Simulation summary

Compound; Space group; Case; Method; Result
TiAgAl3; No. 156; P = 15 GPa; PBEsol; mean atomic volume 15.7 Å³/atom
RhSb2; P21/c; -1.2% uniaxial strain along [100]; HSE06; calculated minimum direct band gap 0.352 eV
hexagonal WC; P-6m2; +2.4% uniaxial strain along [1-100], other dimensions held; HSE06; "DOS within ~0.2 eV of E_F 0.096 states/eV per atom; E_strain 13.90 meV per atom; uniaxial normal stress (compression negative) 17.77 GPa"
K2SrCd2Te4; No. 12; (010) biaxial strain, ε = -0.8%; HSE06; mean atomic volume 36.6 Å³/atom